Computed values

Q: What does r2SCAN+SOC give for cubic niobium tungsten oxide (Nb3WO8) in Pm-3m, No. 221 (+2.4% uniaxial deformation along [111])?
A: The V/N is 10.2 Å³/atom.